Task: estimate the BLYP result for a neutral calcium-on-zinc antisite (Ca(Zn)) in ZnNi2Ca2 [Immm, orthorhombic] (40-atom cell, from the pure elements) (remark: doubtful: it includes the strain energy of another functional's geometry).
Answer: energy of formation 1.77 eV

Q: What does r2SCAN give for neutral interstitial sulfur (S(i)) in Nb2Na2Se3S [P3m1, trigonal] (32-atom cell, from the pure elements)?
A: The energy of formation is 1.86 eV.

Q: What does HSE06 give for a neutral niobium vacancy (V(Nb)) in NiNbTi [Ima2, orthorhombic] (24-atom cell, from the pure elements) (remark: doubtful: it includes the strain energy of another functional's geometry)?
A: The energy of formation is 2.54 eV.

Q: What does LDA give for a neutral germanium vacancy (V(Ge)) in Sr3Li4Ge2N6 [C2/m, monoclinic] (45-atom cell, from the pure elements) (remark: doubtful: it includes the strain energy of another functional's geometry)?
A: The energy of formation is 7.51 eV.

Q: What does PBEsol give for a neutral chlorine vacancy (V(Cl)) (site 1 of 2) in TlLiNa2Cl6 [R3, rhombohedral] (40-atom cell, from the pure elements)?
A: The energy of formation is 1.78 eV.

Q: What does SevenNet-0 (machine-learned potential) give for a neutral O interstitial in Zn4S3Te [P-4m2] (32-atom cell, from the pure elements) (remark: doubtful)?
A: The energy of formation is -0.51 eV.

Task: estimate the LDA result for a neutral S vacancy (next to 6 Pb) in MgPb3S2Se2 [Pmm2] (32-atom cell, from the pure elements) (remark: doubtful: it includes the strain energy of another functional's geometry).
Answer: energy of formation 2.49 eV

Task: estimate the SG4 result for a neutral rhodium vacancy (V(Rh)) in Pd3RhCa4 [P4/mmm, tetragonal] (32-atom cell, from the pure elements) (remark: doubtful: it includes the strain energy of another functional's geometry).
Answer: energy of formation 0.04 eV

Task: estimate the r2SCAN result for neutral interstitial xenon (Xe(i)) in Bi2Sr3 [R-3c, rhombohedral] (30-atom cell, Bi-rich).
Answer: energy of formation 1.49 eV

Task: estimate the OFR2 result for a neutral phosphorus vacancy (V(P)) (site 1 of 3) in In2PSb [Pm, monoclinic] (24-atom cell, from the pure elements) (remark: doubtful: it includes the strain energy of another functional's geometry).
Answer: energy of formation 2.15 eV

Q: What does r2SCAN+rVV10 give for a neutral lithium vacancy (V(Li)) in MnLi2F5 [C2/c, monoclinic] (32-atom cell, from the pure elements)?
A: The energy of formation is 4.51 eV.

Task: estimate the PBEsol result for a neutral tellurium vacancy (V(Te)) (next to 4 Cd) in HgCd4SeTe4 [Cm, monoclinic] (30-atom cell, from the pure elements).
Answer: energy of formation 2.49 eV

Task: estimate the AM05 result for neutral interstitial chromium (Cr(i)) in CdCrO6I [P312, trigonal] (27-atom cell, from the pure elements) (remark: not the ground state; doubtful: it includes the strain energy of another functional's geometry).
Answer: energy of formation -2.33 eV

Q: What does PBEsol give for neutral interstitial nitrogen (N(i)) in AgY2Ge2 [P4/mbm, tetragonal] (30-atom cell, from the pure elements)?
A: The energy of formation is -1.19 eV.

Q: What does HSE06 give for a neutral Sc-on-Cu antisite in Sc3NiCu2 [Cmmm] (24-atom cell, from the pure elements) (remark: doubtful: it includes the strain energy of another functional's geometry)?
A: The energy of formation is 1.97 eV.

Task: estimate the r2SCAN+SOC result for a neutral molybdenum vacancy (V(Mo)) (10-fold site) in Mo3Si4 [I4/mmm, tetragonal] (35-atom cell, Si-rich) (remark: doubtful: it includes the strain energy of another functional's geometry).
Answer: energy of formation 3.31 eV